Simulation summary

## carbon vacancy close to the interface between a SiO2 overlayer and 4H-SiC(1-100), 2.1 Å into the 4H-SiC from interface 2, at a site bonded to 4 Si
HSE06 results
remark: one site in one model; this method missed its lab check; includes rebonding
vertical level above valence band of 4H-SiC (charge -1 to -2): 3.59 eV
relaxation energy after the vertical transition (charge -1 to -2): 0.69 eV
vertical level above valence band of 4H-SiC (charge -2 to -1): 2.32 eV
relaxation energy after the vertical transition (charge -2 to -1): 0.59 eV
mass-weighted displacement ΔQ between the charge states (-1/-2): 3.2 amu^½ Å

## O at an interstitial site near the interface between (0001)-oriented 4H-SiC and its Al2O3 overlayer, 0.4 Å into the amorphous Al2O3 from interface 2, the C face, (000-1), of 4H-SiC against Al2O3, bonded to 3 Si at charge +2, bonded to 2 Al + 1 C at charge -2
HSE06 results
remark: one site in one model; a metastable level; includes a wider rearrangement of the stack; the defect moves or rebonds away from this site; its depth differs with its charge; this method missed its lab check; includes rebonding
vertical level above valence band of 4H-SiC (charge +1 to +2): 1.14 eV
relaxation energy after the vertical transition (charge +1 to +2): 0.89 eV
mass-weighted displacement ΔQ between the charge states (+2/+1): 2.3 amu^½ Å